Calculated properties

formula; symmetry; system; theory; result
Ag16Hg7Ge8NbO32; P1; -; DFT-r2SCAN; net magnetic moment 0.0 μB per atom
V5GeSi2 (103) surface; I4/mcm; -; DFT-PBEsol; surface energy 2.8 J/m²
Ba6Ru3O14; P3; -; DFT-r2SCAN; volume 18 Å³ per atom
Fe3Co4Si; I4/mmm; -; r2SCAN, from the Fermi surface; mean plasma frequency 5.69 eV
Fe3Ni4Ga; I4/mmm; -; DFT-r2SCAN; "root-mean-square Fermi velocity 5.58 10⁵ m/s; plasma frequency along a 5.94 eV; plasma frequency along b 5.94 eV; plasma frequency along c 6.08 eV"
CaLa2Te4; I-42d; -; G0W0 with spin-orbit coupling; calculated band gap 2.0 eV
AgInS2; Pna21; -; DFT-r2SCAN; net magnetic moment 0.0 μB per atom
Sc2MgHg; Fm-3m; -; DFT-r2SCAN; formation energy -0.3 eV per atom
SrCa2CdO4 (201) surface; Cmmm; -; DFT-r2SCAN; surface energy 0.7 J/m²
Y3ReC3; Cmcm; -; DFT-r2SCAN; formation energy -0.5 eV per atom
Ag2ZnSnSe2S2; C2; -; r2SCAN+rVV10; "density 5.35 g/cm³; energy above competing phases 42 meV/atom; cohesive energy 3.29 eV/atom"
Nd3BiO6; R-3; -; DFT-r2SCAN; "density 7.09 g/cm³; energy above competing phases 59 meV/atom"
Cu2ZnGeTe4; I-4; (211) surface; r2SCAN+rVV10; surface energy 0.6 J/m²
Ba3AlO5; Pnma; -; DFT-r2SCAN; volume 17 Å³ per atom
Zr2TaGe2; P4/mbm; -; DFT-PBEsol; "shear modulus 102 GPa; Young's modulus 252 GPa"
GaSiTe (0001) surface; R-3m; -; the study of adsorption in HSE06 (starting from r2SCAN+rVV10's structures); adsorption energy of H by HSE06 1.94 eV